At the DFT (PBE) level, La3ScGe3 (P-6m2) (at 3 GPa) (remark: doubtful) shows a N(E) within ~0.2 eV of E_F of 0.357 states/eV per atom.